RPBE//rev-vdW-DF2 run on an adlayer of acac on Al-terminated Ni2Al3(10-11), 1.21 nm² cell, acac: acetylacetonate (remark: not checked against measurements; the surface itself rearranges; a forced packing, past saturation) finished: mean formation energy per adsorbate (5.0 per nm², against CH4(g), H2O(g) and H2(g)) = 7.04 eV
RPBE//rev-vdW-DF2 run on OH adsorbates on η2-CuAl(001) with Al/Cu termination, b < c < a axis convention, surface cell area 1.23 nm² (remark: not checked against measurements; the surface itself rearranges; may be far too high, as forms that rebuild the surface were set aside) finished: mean formation energy per adsorbate (10.6 per nm², against H2O(g) and H2(g)) = -0.92 eV